Simulation summary

At the r2SCAN level, γ-Nb4N3 (ε_[110] = +1.5%, uniaxial) shows an electronic DOS in a window of about ±0.2 eV centered on the Fermi energy of 0.370 states/eV per atom, a strain-induced change in total energy of 3.271 meV/atom and a uniaxial stress (+ tensile, − compressive) of 5.814 GPa.
According to MS1, BaCe4Y4 in I4/mmm has an electronic DOS in a window of about ±0.2 eV centered on the Fermi energy of 1.861 states/eV per atom.
At the LAK level, TaRb2Br6 in Fm-3m, #225 shows an electronic DOS in a window of about ±0.2 eV centered on the Fermi energy of 1.042 states/eV per atom.
According to r2SCAN, HfZr3Ni2Ge2Si2 in Cm (-3% biaxial strain in the (010) plane) (remark: doubtful: the average over energy may be far from the value at the Fermi level itself, and can even change the other way) has an electronic DOS in a window of about ±0.2 eV centered on the Fermi energy of 0.459 states/eV per atom.